Computed values

second transition state in the aqueous cleavage of the Si-F bond of Si(OH)3-F by OH⁻, 3 further explicit waters, etchant at 1 mol/L, associative path; at this point: Si-F breaks | B3LYP-D4/C-PCM | Si–F_LG distance (LG: leaving group): 2.147 Å | absolute value of the imaginary frequency: 156 cm⁻¹
MoF₆ + SiH₂Cl₂ → MoHF₅ + SiHCl₂F TS (ligand exchange, gas phase), along the singlet reaction coordinate | ωB97X-D3(BJ) | Si···F separation in the nascent bond: 2.03 Å | MBO(Si···F) for the bond being formed: 0.36
gaseous SiF(NH2), name: amidofluorosilicon | ωB97X-D3(BJ) | r(Si-F): 1.627 Å | r(Si-N): 1.703 Å | F–Si–N valence angle: 98 deg
gaseous SiF(NH2)3, name: triaminofluorosilane | ωB97X-D3(BJ) | r(Si-F): 1.610 Å | length of the shortest bond between central Si and ligand N: 1.698 Å | longest Si–N distance from the central atom to a ligand: 1.709 Å | minimum F-Si-N angle: 103 deg | θ_max(F–Si–N): 118 deg | smallest N–Si–N bond angle: 106 deg
first transition state in the aqueous cleavage of the Si-F bond of Si(OSiH3)3-F (a cluster model of fluorinated SiO2) by water (helped by H3PO4), 3 further explicit waters, etchant at 1 mol/L, associative path; at this point: Si-O forms | B3LYP-D4/C-PCM | Si–F_LG distance (LG: leaving group): 1.661 Å | absolute value of the imaginary frequency: 86 cm⁻¹ | interatomic distance r(Si-O) for the developing bond: 2.221 Å | angle of the bond being formed to the leaving-group bond: 178 deg
gaseous SiF(NH2)⁻, doublet, anion of: amidofluorosilicon | ωB97X-D3(BJ) (remark: the ion is at best metastable) | r(Si-F): 1.712 Å | r(Si-N): 1.814 Å | F–Si–N valence angle: 100 deg
saddle point of the gas-phase MoF₆ + Si(NH₂)(OSiH₃)₃ → Mo(NH₂)F₅ + SiF(OSiH₃)₃ reaction, singlet path; second reactant: a molecular model of an amino group on oxide; surface modeled: silicon oxynitride | ωB97X-D3(BJ) | Si···F separation in the nascent bond: 1.87 Å | MBO(Si···F) for the bond being formed: 0.50
SiF₃-F in water, pre-attack state, target bond denoted by the dash | B3LYP-D4/C-PCM | Si–F_LG distance (LG: leaving group): 1.571 Å
gaseous SiF2Cl2⁻, doublet, anion of: dichlorodifluorosilane | ωB97X-D3(BJ) | Si(center)–F(ligand) distance: 1.624 Å | Si(center)–Cl(ligand) distance: 2.256 Å | Cl–Si–Cl interatomic angle: 161 deg | Cl–Si–F valence angle: 96 deg | F–Si–F interatomic angle: 104 deg
gaseous SiFI⁺, doublet, cation of: fluoroiodosilylene | ωB97X-D3(BJ) | r(Si-F): 1.554 Å | r(Si-I): 2.329 Å | F–Si–I valence angle: 120 deg
second transition state in the aqueous cleavage of the Si-F bond of SiF3-F by H3PO4, 3 further explicit waters, etchant at 1 mol/L, associative path; at this point: Si-O forms | B3LYP-D4/C-PCM | Si–F_LG distance (LG: leaving group): 1.680 Å | absolute value of the imaginary frequency: 72 cm⁻¹ | interatomic distance r(Si-O) for the developing bond: 2.975 Å | angle of the bond being formed to the leaving-group bond: 79 deg
the reactant complex of the gas-phase reaction MoOF4 + Si(OCH3)(OSiH3)3 → MoO(CH3O)F3 + SiF(OSiH3)3, singlet; second reactant: a molecular model of a methoxy group; surface modeled: silica | ωB97X-D3(BJ) | distance between the Si and F atoms that become bonded in the reaction: 3.00 Å | Mayer bond order of the new Si–F bond made by the reaction: 0.00
the first transition state in the aqueous cleavage of the Si-F bond of Si(SiH3)3-F (a cluster model of silicon after a halogen's etch) by OH⁻, 3 further explicit waters, etchant at 1 mol/L, associative path; at this point: Si-O forms and H transfer | B3LYP-D4/C-PCM | Si–F_LG distance (LG: leaving group): 1.710 Å | absolute value of the imaginary frequency: 172 cm⁻¹ | interatomic distance r(Si-O) for the developing bond: 2.333 Å | angle of the bond being formed to the leaving-group bond: 179 deg
gaseous SiF(OH)3, name: fluorotrihydroxysilane | ωB97X-D3(BJ) | r(Si-F): 1.591 Å | Si(center)–O(ligand) distance: 1.632 Å | minimum F-Si-O angle: 104 deg | θ_max(F–Si–O): 112 deg | smallest O–Si–O bond angle: 107 deg | widest O–Si–O angle: 115 deg
gaseous SiF3(NEt2) | PBE0-D3(BJ) | interatomic distance between the central silicon atom and the fluorine atom of the ligand: 1.578 Å | interatomic distance between the central silicon atom and the nitrogen atom of the ligand: 1.671 Å | IAO partial charge of the central Si atom: 1.98 e | Bader partial charge on the Si centre: 3.29 e
the reactant complex of the gas-phase ligand exchange RuF5 + SiH2Cl2 → RuHF4 + SiHCl2F, quartet | ωB97X-D3(BJ) | distance between the Si and F atoms that become bonded in the reaction: 2.69 Å | Mayer bond order of the new Si–F bond made by the reaction: 0.07
TS(SiF₄ + SiH₄ → SiH₃SiF₃ + HF, gas-phase silylation), along the singlet reaction coordinate | ωB97X-D3(BJ) | breaking silicon–fluorine bond distance: 1.89 Å | Mayer bond index of the breaking Si···F bond: 0.59 | breaking hydrogen–silicon bond distance: 1.84 Å | Mayer bond index of the breaking H···Si bond: 0.33 | d(Si–Si) of the forming bond: 2.55 Å | Mayer bond order for the newly forming silicon–silicon bond: 0.63
third transition state in the aqueous cleavage of the Si-F bond of Si(OSiH3)3-F (a cluster model of fluorinated SiO2) by water (helped by NH4⁺), 3 further explicit waters, etchant at 1 mol/L, associative path; at this point: Si-F breaks | B3LYP-D4/C-PCM | Si–F_LG distance (LG: leaving group): 2.277 Å | absolute value of the imaginary frequency: 90 cm⁻¹